Computed values

a-InGaZnO4 obtained at a quenching rate of 270 K ps⁻¹, O atom (bonded to 1 In, 2 Ga and 1 Zn; 3.40 Å from the defect) at interstitial H (charge +1; as a hydroxyl; nearest metals Ga at 2.4 Å, Zn at 2.5 Å, Zn at 2.6 Å, In at 2.9 Å and Zn at 2.9 Å) by r2SCAN (remark: not checked against measurements; a learned potential made the glass; includes a lasting rearrangement of the glass; without the cell's charged background, about 0.2 eV higher per unit of positive charge; with the core hole its sign may differ) -> initial-state O 1s binding-energy shift (relative to its element's mean in the defect-free film) 0.13 eV, initial-state O 1s binding-energy shift (relative to the same atom without the defect) 0.06 eV